Formula & Case & Theory & Remark & Result \\
\hline
(2×1)-reconstructed Si$_{0.5}$Ge$_{0.5}$(100) surface with each dimer atom terminated by one hydrogen atom & etch step (*GeH)(*Si)2Si(OH) + H2O(g) + H2O(g) → (*GeH)(*Si)Si(OH)2 + *SiH + H2O(g) (H2O breaking the Si-Si back bond, with a second H2O as the proton's relay), at the Si that starts bonded to O at 1.66, Si at 2.35, Si at 2.36 and Ge at 2.47 Å, whose 2.36 Å bond breaks, 1.22 nm² cell & r2SCAN+rVV10 & its k-points omit Γ, so the gap may be too wide; one random arrangement of the alloy & vacuum-aligned lowest unoccupied level of the product slab, free of gaseous products -3.21 eV \\
(110)-oriented germanium in which every top surface atom carries one H atom & etch step (*Ge)(*GeH)2GeH + NF2(g) → (*Ge)(*GeH)2Ge• + NHF2(g) (NF2• taking H), 1.36 nm² cell & HSE06-D3(BJ)//r2SCAN+rVV10 & its k-points omit Γ, so the gap may be too wide & vacuum-aligned lowest unoccupied level of the product slab, free of gaseous products -3.89 eV \\
OH-terminated α-cristobalite SiO$_{2}$(101) with 4.9 OH nm⁻² as single silanols & reaction Y-O-H* + SiH(NMe2)3 → Y-O-SiH(NMe2)2* + HNMe2 (next cycle's ligand exchange; following O-H* + YCp3 → O-Y(C5H5)2* + CpH and then O-Y(C5H5)2* + H2O → O-Y(C5H5)(OH)* + CpH and then O-Y(C5H5)(OH)* + H2O → O-Y(OH)2* + CpH; the grafted Y is bonded to three O and one OH of the surface), 1.63 nm² cell & HSE06-D3(BJ)//r2SCAN+rVV10 & a surface group had already gained or lost an atom, unlike in the equation; the reference surface relaxed to a lower form; the starting fragment isn't quite the equation's & lowest unoccupied energy level of the product slab with respect to vacuum, without any gaseous by-product -1.58 eV \\
unpassivated GaAs(110) surface & etch step *Ga + *AsH2 + HBr(g) → *Ga-Br + AsH3(g) (HBr turning AsH2 into AsH3; once the site has reacted with 2 HBr), 1.35 nm² cell & r2SCAN+rVV10 & its k-points omit Γ, so the gap may be too wide & vacuum-aligned lowest unoccupied level of the product slab, free of gaseous products -4.46 eV \\
aminated monoclinic HfO2(001), with 3.8 bridging NH2 and 3.8 bridging OH per nm² & reaction N-H* + ZnEt2 → N-ZnEt* + C2H6 (first ligand exchange), 1.06 nm² cell & HSE06-D3(BJ)//r2SCAN+rVV10 & - & lowest unoccupied energy level of the product slab with respect to vacuum, without any gaseous by-product -1.66 eV \\
silicon (001)-2x1 passivated with hydrogen except at the sites involved & reaction CH3* + H* → CH4(g) (recombinative desorption) at facing atoms of two dimer rows (Si-CH3 and Si-H), 2.36 nm² cell & HSE06-D3(BJ)//r2SCAN+rVV10 & its k-points omit Γ, so the gap may be too wide & lowest unoccupied energy level of the product slab with respect to vacuum, without any gaseous by-product -3.75 eV \\